Compound	Functional	Hirshfeld charge on the Ta in the first reactant [e]	C-H distance (reacting bond in the second reactant) [Å]	C-H Mayer bond order (reacting bond in the second reactant)	Hirshfeld charge on the C in the second reactant [e]
the gas-phase oxidative addition TaHCp2 + CH4 → TaH2(CH3)Cp2	ωB97X-D3(BJ)	0.24	1.10	1.00	-0.17